According to LAK on r²SCAN geometries, an O atom (bonded to 3 In and 1 Ga; to 3 In, 1 Ga and 1 Zn without the defect; 3.21 Å from the defect) at interstitial H (charge -1; as a hydroxyl; nearest metals In at 2.4 Å, Ga at 2.5 Å, In at 2.8 Å, In at 2.8 Å and In at 3.2 Å) in a-InGaZnO (In:Ga:Zn = 2:1:1) (remark: such values missed their lab check; a learned potential made the glass; it may ionize in a larger cell; metals trap two of the electrons, and in HSE06 such forms are almost never as stable as charge +1; includes a lasting rearrangement of the glass) has a quadrupole coupling C_Q of ¹⁷O of 2.32 MHz.
According to r²SCAN+rVV10 on rescaled r²SCAN geometries, He_i diffusion in iridium monosilicide [Pnma, no. 62] (He kicks out Si and takes its lattice site en route) (remark: not checked against measurements; one hop wasn't confirmed by a DFT saddle, so a barrier may be higher) has a migration barrier for diffusion in three dimensions (without zero-point energy) of 1.65 eV and a migration barrier for diffusion in three dimensions (with zero-point energy from r2SCAN) of 1.58 eV.
At the CCSD(T)//ωB97X-D3(BJ) level, the gas-phase dissociative electron attachment e⁻ + V(NtBu)H3 → VH3 + NtBu⁻ (remark: not checked against measurements; some of this molecule's thresholds have a large triples correction) shows a thermochemical threshold energy at 0 K of 4.65 eV.
According to PBEsol ΔSCF on r²SCAN+rVV10 geometries, a Cl atom (in Cl2Si; bonded to Si; one of 2 alike) of the adsorbed product of the step SiCl3* → SiCl2* + Cl* (earlier: Si2Cl6 dissociates at its bond to SiCl3; SiCl3 = trichlorosilyl) on clean monoclinic ZrO2(-111) surface (coverage 0.75 × 10¹⁴ cm⁻²) (remark: not checked against measurements; the product may have lower forms) has a core-level Cl 2p3/2 binding-energy shift (relative to Cl bonded to Si in gaseous Si2Cl6) of -1.98 eV.